{"formula": "Ta4SnC2P", "sg": "P-6m2", "xc": "PBEsol", "electronic DOS in a window of about ±0.2 eV centered on the Fermi energy [states/eV per atom]": 0.390, "Voigt–Reuss–Hill shear modulus [GPa]": 105.3, "Hill-averaged Young's modulus [GPa]": 271.1, "elastic constant C11 [GPa]": 331.6, "elastic constant C12 [GPa]": 115.8, "elastic constant C13 [GPa]": 174.1}
{"formula": "double perovskite Cs2NaSbCl6", "sg": "Fm-3m", "case": "neutral Cl vacancy, 40-atom cell, from the pure elements", "xc": "SevenNet-0 (machine-learned potential)", "formation energy [eV]": 1.73}
{"formula": "Pd2NiAu", "sg": "P4/mmm", "case": "(110) surface plane, 7.9 Å film", "xc": "r2SCAN", "mean distance to the closest neighbouring atom [angstrom]": 2.592, "slab thickness between the outermost nuclei [angstrom]": 6.150, "minimum interatomic distance [angstrom]": 2.478}
{"formula": "NiAl7", "sg": "Fm-3m", "case": "substitutional Sn impurity at the Al site (next to 12 Al), 1 in 28", "xc": "HSE06", "electronic DOS in a window of about ±0.4 eV centered on the Fermi energy [states/eV per atom]": 0.342}
{"formula": "Ca6InO8", "sg": "Fm-3m", "case": "neutral O vacancy (5-fold site), 30-atom cell, from the pure elements", "xc": "LDA", "remark": "doubtful: it includes the strain energy of another functional's geometry", "formation energy [eV]": 1.04}
{"formula": "RuIr3Si2", "sg": "Pmc2_1", "xc": "PBEsol+DMFT", "maximum long-time d-shell magnetic moment in the paramagnetic phase [μ_B]": 0.064, "largest instantaneous d-shell magnetic moment [μ_B]": 1.470}
{"formula": "Nb5W2", "sg": "I4/mmm", "case": "(100) surface, 4.8 Å film", "xc": "HSE06", "computed band-gap energy [eV]": 0.00}
{"formula": "Sc4WRu5", "sg": "P4/mmm", "case": "(110) surface plane, 4.4 Å film", "xc": "HSE06", "WF [eV]": 3.89}
{"formula": "CoSeS", "sg": "P213", "case": "(001) surface, 8.3 Å film", "xc": "vdW-DF-cx", "remark": "doubtful: it includes the strain energy of another functional's geometry", "γ_surf [J/m^2]": 0.90}
{"formula": "Ge", "sg": "P43212", "case": "Re substituting for Ge (site 1 of 2), 1 in 48", "xc": "WC", "remark": "doubtful: it includes the strain energy of another functional's geometry", "substitutional energy [eV]": 3.47}
{"formula": "Sr2CdO3", "sg": "P-3m1", "case": "(10-10) surface plane, 12.3 Å film", "xc": "MS-B86bl", "electron affinity (EA) [eV]": 1.95}
{"formula": "ScPt6Zn", "sg": "P4/mmm", "case": "substitutional Ga impurity at the Zn site, 1 in 4", "xc": "HSE06", "substitutional energy [eV]": -0.63}
{"formula": "Ir2NiCu2Al3", "sg": "Cmm2", "xc": "r2SCAN", "unit cell dimension a [angstrom]": 5.195, "length of lattice vector b [angstrom]": 7.618, "c-axis lattice parameter [angstrom]": 5.228}
{"formula": "Ni2AgAl3", "sg": "P4/mmm", "xc": "LDA", "remark": "doubtful: it includes the strain energy of another functional's geometry", "ΔE_f [eV atom⁻¹]": -0.49}
{"formula": "CdHg4Se2Te3", "sg": "I-4m2", "case": "(100) surface, 4.5 Å film", "xc": "AM05", "γ_surf [J/m^2]": 0.20}
{"formula": "MgRh3In2", "sg": "P-3m1", "case": "(11-20) surface plane, 8.9 Å film", "xc": "HSE06", "computed band-gap energy [eV]": 0.00}